Computed values

A neutral gallium self-interstitial in Al3Ga4ZnCa2 in P-4m2 (30-atom cell, from the pure elements) was studied in DFT-HSE06 (remark: doubtful: it includes the strain energy of another functional's geometry), where its defect formation enthalpy ΔHf equals 2.47 eV.